crystal	case	method	remark	result
clean (11-20) face of InN	reaction GaCl3(g) → GaCl2* + Cl* (dissociative adsorption; GaCl2 goes to the In atom and Cl to the N atom) at two bonded surface atoms (bare In and bare N), in-plane supercell area 1.40 nm²	RPBE//r2SCAN+rVV10	not checked against measurements	adsorption energy before reaction (negative if bound) -2.02 eV
otherwise H-covered Si(001)-2×1	reaction SiCl4(g) → SiCl3* + Cl* (dissociative adsorption) at neighbouring atoms of two dimers in one row (bare Si and bare Si), 2.36 nm² cell	r2SCAN+rVV10	not checked against measurements	adsorption energy before reaction (negative if bound) -0.37 eV; reaction energy (from the separated reactants to the product) -2.62 eV